Computed values

When substitutionally Ce-doped MgZnO<sub>2</sub> (Pmc21, 6.25% of Zn sites, 1.3×10²¹ cm⁻³) (ordered alloy, periodically repeated neutral dopants, lattice constants fixed at the undoped r2SCAN values, no SOC) is calculated with DFT (r2SCAN) (remark: not checked against measurements; dopant states pin the Fermi level, so the carrier count is an estimate), the mean energy of the second-lowest majority-spin Ce f level in the conduction band (above the valence band edge) is 4.83 eV, the bottom of the second-lowest majority-spin Ce f level in the conduction band (above the valence band edge) is 4.29 eV, the top of the second-lowest majority-spin Ce f level in the conduction band (above the valence band edge) is 5.33 eV, the filling of the second-lowest majority-spin Ce f level in the conduction band is 0.0 % and the share on Ce of the second-lowest majority-spin Ce f level in the conduction band is 88 %.